- an O vacancy with added 2 H near the interface of amorphous Al2O3 on amorphous InGaZnO4, 5.1 Å into the amorphous Al2O3 from interface 1: r2SCAN (remark: one site in one model; a nearby site is lower; a lower state of another sort isn't counted; a lower structure may be missing; the passivant doesn't stay bonded at the defect; not checked against measurements) binding energy (positive if bound) relative to 2 separate atoms of interstitial H 5.2 Å into the amorphous Al2O3 (Fermi level at the VBM of amorphous InGaZnO4) -0.29 eV, binding energy (positive if bound) relative to 2 separate atoms of interstitial H 5.2 Å into the amorphous Al2O3 (Fermi level at mid-gap of amorphous InGaZnO4) -0.29 eV
- gas-phase protolysis Ir(acac)(CO)2 + CH3OH → Ir(CH3O)(CO)2 + Hacac, Hacac: acetylacetone (enol), acac: acetylacetonate: r²SCAN-D4//ωB97X-D3(BJ) (remark: the same calculation in ωB97M-V missed its lab check on activation energies; the saddle lies below the separated products) activation enthalpy at 298 K (from separated reactants, singlet path) 53.3 kJ/mol